Simulation summary

With r2SCAN+rVV10, we obtain for a short-circuited thin-film capacitor of (001)-oriented P4mm KNbO3 contacted by the SrO planes of two SrMoO3(001) electrodes (17 cation planes thick, ending in NbO2, cubic perovskite SrMoO3 strained to fit the film, started as one domain, polarity named as it started, at the interface that the polarization points toward) (remark: not checked against measurements; the film split into two opposed domains, so its polarization and field are only means) a density of atomic contacts across the interface between film-side Nb and electrode-side O of 6.3 per nm², a smallest interatomic separation between film-side Nb and electrode-side O of 2.07 Å, a mean contact distance d(Nb_film–O_electrode) of 2.07 Å, a density of atomic contacts across the interface between film-side O and electrode-side Sr of 25.4 per nm², a smallest interatomic separation between film-side O and electrode-side Sr of 2.71 Å and a mean contact distance d(O_film–Sr_electrode) of 2.71 Å. With PBEsol on HSE06 geometries, we obtain for Al on Zr's site next to Sc on Zr's site in monoclinic ZrO2 in P21/c (charge -1, spin 1/2, about C1 symmetry, nucleus: Zr with 7 O at 2.05 to 2.30 Å, 4.76 Å from the atom with the most spin) (remark: this charge is never the stable one) a ⁹¹Zr nuclear quadrupole coupling constant (NQCC) of -27.8 MHz and a Voronoi atomic spin population ρ of 0.001 electrons.